DFT results

Crystal & Case & Functional & Remark & Result \\
\hline
one additional B atom incorporated in an amorphous Ta$_{2}$N matrix & ensemble average over cells, no zero-point contribution & PBEsol on rescaled r2SCAN geometries & not checked against measurements; an unconverged hop may be higher; for H in metallic glasses such barriers are mostly above the measured ones; a learned potential made the glass & activation energy of permeation (per atom, from α-rhombohedral B) 1.47 eV; E$_{a}$,diff 2.95 eV \\
an extra N atom in amorphous Ti37Al27C36 & in one cell, at the highest saddle of the easiest endless path, with nearby atoms Al 1.81, Al 1.89, Ti 1.89 Å away, without zero-point energy & PBEsol on rescaled r2SCAN geometries & not checked against measurements; for H in metallic glasses such barriers are mostly above the measured ones; a learned potential made the glass & activation energy for permeation per atom relative to N$_{2}$ gas -0.62 eV; E$_{a}$,diff 1.84 eV \\
an extra O atom in amorphous Ta36Si14N50 & in one cell, at the highest saddle of the easiest endless path, with nearby atoms Si 1.80, Si 1.86, Ta 2.11, Ta 2.17 Å away, without zero-point energy & r²SCAN & not checked against measurements; for H in metallic glasses such barriers are mostly above the measured ones; a learned potential made the glass & permeability activation energy E$_{Φ}$ per atom referenced to ³O$_{2}$(g) -1.39 eV; E$_{a}$,diff 3.17 eV \\
one additional F atom incorporated in an amorphous WSi$_{2}$ matrix & individual cell, highest-lying saddle on the easiest path for long-range transport, Si at 1.69, 2.31, 2.60 Å, zero-point vibrational energy omitted & PBEsol on rescaled r2SCAN geometries & not checked against measurements; for H in metallic glasses such barriers are mostly above the measured ones; a learned potential made the glass & activation energy for permeation per atom relative to F$_{2}$ gas -0.39 eV; E$_{a}$,diff 2.26 eV \\
one additional H atom incorporated in an amorphous Ti$_{42}$Si$_{8}$N$_{50}$ matrix & ensemble average over cells, no zero-point contribution & RPBE on rescaled r2SCAN geometries & not checked against measurements; for H in metallic glasses such barriers are mostly above the measured ones; a learned potential made the glass & activation energy for permeation per atom relative to H$_{2}$ gas 1.29 eV \\
one additional H atom incorporated in an amorphous Ir$_{45}$Ta$_{55}$ matrix & in one cell, at the highest saddle of the easiest endless path, with nearby atoms Ir 1.68, Ta 1.88, Ta 1.91 Å away, without zero-point energy & r²SCAN & this method missed its lab check on diffusion barriers; for H in metallic glasses such barriers are mostly above the measured ones; a learned potential made the glass & activation energy for permeation per atom relative to H$_{2}$ gas 0.52 eV; E$_{a}$,diff 1.09 eV \\
an extra Cl atom in amorphous TaN & in one cell, at the highest saddle of the easiest endless path, with nearby atoms Ta 2.36, Ta 2.38, N 2.44, Ta 2.44, N 2.50, N 2.57, N 2.64, N 2.68, Ta 2.69 Å away, without zero-point energy & RPBE on rescaled r2SCAN geometries & not checked against measurements; the glass itself settled at a saddle, which makes this unsure; for H in metallic glasses such barriers are mostly above the measured ones; a learned potential made the glass & activation energy for permeation per atom relative to Cl$_{2}$ gas 3.99 eV \\
one additional F atom incorporated in an amorphous TiSi matrix & in one cell, at the highest saddle of the easiest endless path, with nearby atoms Ti 1.97, Si 2.22, Ti 2.33 Å away, without zero-point energy & RPBE on rescaled r2SCAN geometries & not checked against measurements; a saddle's energy may be too low, if the glass itself settled; for H in metallic glasses such barriers are mostly above the measured ones; a learned potential made the glass & activation energy for permeation per atom relative to F$_{2}$ gas -1.19 eV; E$_{a}$,diff 1.49 eV \\
one additional H atom incorporated in an amorphous Ni$_{50}$Zr$_{50}$ matrix & in one cell, at the highest saddle of the easiest endless path, with nearby atoms Ni 1.57, Zr 2.03, Zr 2.10 Å away, without zero-point energy & PBEsol on rescaled r2SCAN geometries & the same calculation in r2SCAN missed its lab check on diffusion barriers; for H in metallic glasses such barriers are mostly above the measured ones; a learned potential made the glass & activation energy for permeation per atom relative to H$_{2}$ gas -0.24 eV; E$_{a}$,diff 0.68 eV \\
one additional H atom incorporated in an amorphous Ti$_{35}$Si$_{22}$N$_{43}$ matrix & in one cell, at the highest saddle of the easiest endless path, with nearby atoms Si 1.89, Ti 2.20, Ti 2.37, Ti 2.49, Ti 2.78 Å away, without zero-point energy & r²SCAN & not checked against measurements; for H in metallic glasses such barriers are mostly above the measured ones; a learned potential made the glass & activation energy for permeation per atom relative to H$_{2}$ gas 0.87 eV; E$_{a}$,diff 1.12 eV \\
one additional O atom incorporated in an amorphous Ti$_{42}$Si$_{8}$N$_{50}$ matrix & ensemble average over cells, no zero-point contribution & RPBE on rescaled r2SCAN geometries & not checked against measurements; a saddle's energy may be too low, if the glass itself settled; for H in metallic glasses such barriers are mostly above the measured ones; a learned potential made the glass & permeability activation energy E$_{Φ}$ per atom referenced to ³O$_{2}$(g) -1.42 eV; E$_{a}$,diff 2.52 eV \\
one additional H atom incorporated in an amorphous TiSi matrix & in one cell, at the highest saddle of the easiest endless path, with nearby atoms Si 1.72, Ti 1.78, Ti 1.80 Å away, without zero-point energy & RPBE on rescaled r2SCAN geometries & not checked against measurements; for H in metallic glasses such barriers are mostly above the measured ones; a learned potential made the glass & activation energy for permeation per atom relative to H$_{2}$ gas 0.76 eV; E$_{a}$,diff 1.10 eV \\